Mg3TeO6 [R3] by r²SCAN -> E_g (r2SCAN, no SOC) 3.94 eV